compound	space group	case	method	remark	result	experimental value
Na3ScF2Cl4	I4/mmm, #139	-	PET-MAD-S 1.6 (machine-learned potential)	-	lowest ω_opt(Γ) (< 0 if imaginary) -59.32 cm^-1	-
ordered AgTa0.5Nb0.5O3	R3, #146	-	SevenNet-0 (machine-learned potential)	-	lowest ω_opt(Γ) (< 0 if imaginary) 49.14 cm^-1	-
WMo2	P-3m1	+2.4% uniaxial strain along [0001]	EAM (force field)	-	lowest ω_opt(Γ) (< 0 if imaginary) 162.3 cm^-1	-
Cu2AuAg	Pmm2	-	EAM (force field)	-	lowest ω_opt(Γ) (< 0 if imaginary) 62.63 cm^-1	-
HfSnO4	R-3m, #166	at 5 GPa	DFT-PBEsol	-	lowest ω_opt(Γ) (< 0 if imaginary) 116.3 cm^-1; average high-frequency dielectric constant 5.340; zero-frequency electronic refractive index (directional average) 2.311; birefringence n_∥ − n_⊥ relative to the optic axis -0.051	-
BaAl4	I4/mmm, #139	-	DFT-PBEsol	-	lowest ω_opt(Γ) (< 0 if imaginary) 77.29 cm^-1	-
zinc-blende gallium bismuthide	F-43m, #216	-3% (110) biaxial strain	RPBE	-	lowest ω_opt(Γ) (< 0 if imaginary) 172.8 cm^-1	-
zinc metastannate	R32, #155	-	MACE-MPA-0 (machine-learned potential)	-	lowest ω_opt(Γ) (< 0 if imaginary) 85.56 cm^-1	-
titanium disulfide	P-3m1, #164	+3% (0001) biaxial strain	GFN1-xTB (tight binding)	doubtful: it relaxed to a cell whose proportions differ from the given one's by over 8%	lowest ω_opt(Γ) (< 0 if imaginary) 210.5 cm^-1	-
silicon carbide	R3m, #160	-	DFT-PBEsol	-	lowest ω_opt(Γ) (< 0 if imaginary) 103.7 cm^-1	-
Mg2ZnO3	I4/mmm, #139	uniaxially strained by +0.8% along [100]	SevenNet-0 (machine-learned potential)	-	lowest ω_opt(Γ) (< 0 if imaginary) 150.4 cm^-1	-
NaF2H	R-3m	-	DFT-PBE	-	lowest ω_opt(Γ) (< 0 if imaginary) 146.5 cm^-1; average high-frequency dielectric constant 1.701; zero-frequency electronic refractive index (directional average) 1.304; birefringence n_∥ − n_⊥ relative to the optic axis 0.075	refractive index = 1.26 (at 589 nm, middle principal value)
t-zirconia	-	at 7.5 GPa	PET-OMat-S+D3(BJ) (machine-learned potential)	-	lowest ω_opt(Γ) (< 0 if imaginary) 148.4 cm^-1	-
CdHgBr4	P-4m2	-	DFT (LDA)	-	lowest ω_opt(Γ) (< 0 if imaginary) 15.98 cm^-1	-
ordered Ga0.5InAl0.5O3	R3, #146	-	DFT-PBEsol	-	lowest ω_opt(Γ) (< 0 if imaginary) 137.3 cm^-1	-
In4Se3S	Pm-3m	+3% uniaxial strain along [111]	DFT (LDA)	-	lowest ω_opt(Γ) (< 0 if imaginary) 33.71 cm^-1	-
Ga2AlP2Sb	P3m1, #156	-	PET-MAD-S 1.6 (machine-learned potential)	-	lowest ω_opt(Γ) (< 0 if imaginary) 56.43 cm^-1	-
ordered AgCl0.5Br0.5	R-3m, #166	(0001) in-plane biaxial strain of +3%, no out-of-plane cell relaxation	DFT-PBE	-	lowest ω_opt(Γ) (< 0 if imaginary) -44.48 cm^-1	-
La2Sn	P63/mmc, #194	-	DFT-PBE	-	lowest ω_opt(Γ) (< 0 if imaginary) 44.92 cm^-1	-
BAl3P2As2	P3m1, #156	-	DFT-PBEsol	-	lowest ω_opt(Γ) (< 0 if imaginary) 64.43 cm^-1	-
rutile MgF2	P42/mnm	-2% biaxial strain in the (001) plane	DFT-PBE	-	lowest ω_opt(Γ) (< 0 if imaginary) 78.03 cm^-1; average high-frequency dielectric constant 1.979; zero-frequency electronic refractive index (directional average) 1.407; birefringence n_∥ − n_⊥ relative to the optic axis 0.015	unstrained MgF2 (P42/mnm): refractive index = 1.384 (at 400 nm), size of the birefringence = 0.012 (single crystal, green light, optically positive); unstrained MgF2 (rutile, P42/mnm): electronic permittivity = 1.9
tin disulfide	-	2D form	CHGNet 0.3.0 (machine-learned potential)	-	lowest ω_opt(Γ) (< 0 if imaginary) 160.4 cm^-1	-
Li2Hf2O5	P4/mmm	-	DFT (LDA)	-	lowest ω_opt(Γ) (< 0 if imaginary) -203.5 cm^-1	-
hexagonal zinc sulfide	-	-	DFT-PBEsol	-	lowest ω_opt(Γ) (< 0 if imaginary) 69.09 cm^-1; average high-frequency dielectric constant 6.021; zero-frequency electronic refractive index (directional average) 2.454; birefringence n_∥ − n_⊥ relative to the optic axis 0.026	ZnS (cubic, F-43m): refractive index = 2.36 (polycrystal, at 600 nm, CVD, hot isostatically pressed, multispectral grade); ZnS (wurtzite, P63mc): size of the birefringence = 0.02; ZnS (zincblende, F-43m): electronic permittivity = 5.14
Cd7Sn	P4/mmm, #123	-	DFT-PBEsol	-	lowest ω_opt(Γ) (< 0 if imaginary) 26.56 cm^-1	-
ZrW2TaSi8	C222	-	PET-OMat-S (machine-learned potential)	-	lowest ω_opt(Γ) (< 0 if imaginary) 107.3 cm^-1	-
CaHgOS	P63mc, #186	-	SevenNet-0 (machine-learned potential)	-	lowest ω_opt(Γ) (< 0 if imaginary) 27.62 cm^-1	-
dihafnium nitride	P42/mnm, #136	+3.6% (001) biaxial strain	DFT (r2SCAN)	-	lowest ω_opt(Γ) (< 0 if imaginary) -26.06 cm^-1	-
orthorhombic magnesium silicon nitride	Pna21, #33	-1% (010) biaxial strain	DFT-PBEsol	-	lowest ω_opt(Γ) (< 0 if imaginary) 214.3 cm^-1; average high-frequency dielectric constant 4.415	-
YAgTi2O6	I-42m, #121	-	DFT-PBE	-	lowest ω_opt(Γ) (< 0 if imaginary) -155.3 cm^-1	-
ordered Ag3Sn0.5Ge0.5	Pmm2, #25	-	PET-OMAD-S (machine-learned potential)	-	lowest ω_opt(Γ) (< 0 if imaginary) 34.09 cm^-1	-
HfSi5C3Ge3	Pm, #6	-	PET-OMat-S (machine-learned potential)	-	lowest ω_opt(Γ) (< 0 if imaginary) -41.31 cm^-1	-